HSE06 predicts that K3Nb2S11 [C2/c] has a calculated minimum direct energy gap of 2.35 eV and a calculated electronic band gap Eg with SOC included of 2.32 eV.